compound	case	functional	remark	harmonic free energy of adsorption at 10 Pa (200 °C) [eV]	harmonic free energy of adsorption at 10 Pa (300 °C) [eV]	harmonic free energy of adsorption at 10 Pa (400 °C) [eV]
adsorbed SiO on Ru(10-11)	-	RPBE//rev-vdW-DF2	the same calculation in rev-vdW-DF2 missed its lab check on binding energies	-1.52	-1.27	-1.02
MoH2Cp2 adsorbed on Mo/N-terminated β-Mo2N(001)	-	r2SCAN+rVV10//rev-vdW-DF2	the same calculation in rev-vdW-DF2 missed its lab check on binding energies	-2.94	-2.64	-2.35
Hdmap adsorbed on Ni/Si-terminated NiSi(010) (axes b < a < c)	Hdmap: 1-dimethylamino-2-propanol	r2SCAN+rVV10//rev-vdW-DF2	the same calculation in rev-vdW-DF2 missed its lab check on binding energies	-0.22	0.08	0.37
Al(iPr-amd)(C2H5)2* on the mixed Al/Ni termination of NiAl(110)	iPr-amd: N,N'-diisopropylacetamidinate	rev-vdW-DF2	this method missed its lab check on binding energies	0.53	0.82	1.12